Within r2SCAN+rVV10, the (001) surface of HgAs2 [C2/m] (ending in As over Hg) is found to have a shift of the outer As atoms toward the vacuum, relative to the slab midplane of 0.02 Å.
Within DFT-r2SCAN, the (100) surface plane of Ta4SiC2 [No. 63] (outermost layer Ta4SiC2, subsurface Ta4SiC2) is found to have a shift of the outer C atoms toward the vacuum, relative to the slab midplane of -0.13 Å and a shift of the outer Si atoms toward the vacuum, relative to the slab midplane of 0.28 Å.
The (101) surface plane of Au4Mn [No. 87] (outermost layer Au, subsurface Au and Mn) was studied in DFT-r2SCAN, where its shift of the outer Au atoms toward the vacuum, relative to the slab midplane equals -0.14 Å.
Within r2SCAN+rVV10, the (0001) surface of β-InSe [P63/mmc] (ending in Se over In) is found to have a shift of the outer Se atoms toward the vacuum, relative to the slab midplane of 0.00 Å.
Within DFT-r2SCAN, the (010) surface plane of Mo3La2O12 [No. 15] (outermost layer 4 O, subsurface 2 O) is found to have a shift of the outer O atoms toward the vacuum, relative to the slab midplane of -0.02 Å.
Within DFT-r2SCAN, the (10-10) surface of CaZn2F6 [P-31m] (ending in half a plane of CaF2 over Zn) is found to have a shift of the outer F atoms toward the vacuum, relative to the slab midplane of -0.05 Å and a shift of the outer Ca atoms toward the vacuum, relative to the slab midplane of -0.58 Å.
The (110) surface plane of LiSiB6 [No. 64] (outermost layer B, subsurface B and LiSiB4) was studied in DFT-r2SCAN, where its shift of the outer B atoms toward the vacuum, relative to the slab midplane equals -0.05 Å.
The (010) surface plane of Zr2BaF11 [No. 72] (outermost layer F, subsurface 2 F) was studied in DFT-r2SCAN, where its shift of the outer F atoms toward the vacuum, relative to the slab midplane equals 0.61 Å.
Within DFT-r2SCAN, the (01-1) surface of AgPtF6 [P-1] (ending in F over F and 2 F) is found to have a shift of the outer F atoms toward the vacuum, relative to the slab midplane of -0.05 Å.
The (001) surface of SrCr2As2 [I4/mmm] (ending in half a plane of Sr over As) was studied in DFT-r2SCAN, where its shift of the outer Sr atoms toward the vacuum, relative to the slab midplane equals -0.50 Å.
The (001) surface plane of Ti5Ge4 [No. 62] (outermost layer half a layer of Ti, subsurface 2 Ge, Ge, Ge, 2 Ti, 2 Ti, 2 Ti, 2 Ti, Ge, Ge, 2 Ge, 2 Ti and 2 Ge) was studied in DFT-r2SCAN, where its shift of the outer Ti atoms toward the vacuum, relative to the slab midplane equals -0.06 Å.
The (001) surface plane of monoclinic ErO2H (outermost layer O, subsurface H) was studied in DFT-r2SCAN, where its shift of the outer O atoms toward the vacuum, relative to the slab midplane equals 0.01 Å.
Within DFT-r2SCAN, the (100) surface plane of SiN2 [No. 205] (outermost layer N, subsurface Si) is found to have a shift of the outer N atoms toward the vacuum, relative to the slab midplane of 0.01 Å.
Within r2SCAN+rVV10, the (0001) surface plane of h-BN (outermost layer BN, subsurface BN) is found to have a shift of the outer B atoms toward the vacuum, relative to the slab midplane of 0.01 Å and a shift of the outer N atoms toward the vacuum, relative to the slab midplane of 0.01 Å.
Within DFT-r2SCAN, the (111) surface plane of WTmO4Cl [No. 2] (outermost layer Tm, subsurface O) is found to have a shift of the outer Tm atoms toward the vacuum, relative to the slab midplane of -0.47 Å.
Within DFT-r2SCAN, the (100) surface of AlIrO4 [Cmmm] (ending in O over AlIrO2) is found to have a shift of the outer O atoms toward the vacuum, relative to the slab midplane of 0.07 Å.
The (0001) surface plane of BaNi2P2O8 [No. 148] (outermost layer half a layer of Ba, subsurface O) was studied in r2SCAN+U, where its shift of the outer Ba atoms toward the vacuum, relative to the slab midplane equals -0.48 Å.
The (111) surface of Bi2CoMnO6 [C2/c] (ending in O (out of Bi2O2) over Bi2O (out of Bi2O2) and O) was studied in r2SCAN+U, where its shift of the outer O atoms toward the vacuum, relative to the slab midplane equals -0.10 Å.
The (110) surface plane of LaB3O6 [No. 15] (outermost layer O, subsurface O and B) was studied in DFT-r2SCAN, where its shift of the outer O atoms toward the vacuum, relative to the slab midplane equals -0.04 Å.
The (201) surface plane of HgGeSe [No. 12] (outermost layer Hg, subsurface Ge) was studied in r2SCAN+rVV10, where its shift of the outer Hg atoms toward the vacuum, relative to the slab midplane equals 0.24 Å.
Within DFT-r2SCAN, the (0001) surface plane of Ca9Ge3N2 [No. 164] (outermost layer Ge, subsurface 3 Ca) is found to have a shift of the outer Ge atoms toward the vacuum, relative to the slab midplane of -0.18 Å.
The (01-1) surface plane of WCuO4 [No. 2] (outermost layer O, subsurface Cu) was studied in DFT-r2SCAN, where its shift of the outer O atoms toward the vacuum, relative to the slab midplane equals -0.04 Å.
The (001) surface plane of Li2SnO6H6 [No. 14] (outermost layer H, subsurface O) was studied in DFT-r2SCAN, where its shift of the outer H atoms toward the vacuum, relative to the slab midplane equals 0.06 Å.
The (100) surface plane of rock-salt SnS [No. 225] (outermost layer SnS, subsurface SnS) was studied in DFT-r2SCAN, where its shift of the outer Sn atoms toward the vacuum, relative to the slab midplane equals -0.04 Å and its shift of the outer S atoms toward the vacuum, relative to the slab midplane equals -0.14 Å.